DFT results

Formula	Symmetry	System	Method	Remark	Result
GaPb5STe5	P1	close pair	r2SCAN	doubtful: the reference from which the result counts may be unsound	E(pair) − E(isolated defects) -0.271 eV
MoCo3Si5	P3m1	(11-20) surface, 7.5 Å film	LDA	-	average DOS within approximately ±0.2 eV of the Fermi level 0.515 states/eV per atom